First-principles data

According to r²SCAN, S segregated at the Σ9 (221)[1-10] symmetric tilt grain boundary in bcc Mo (preferred segregation site, areal solute density 1/0.89 nm⁻²) has a minimum S-Mo distance from the solute of 2.36 Å, a Bader charge of the S solute of -1.20 e and a sulfur solute atomic volume from Voronoi analysis of 14.0 Å^3.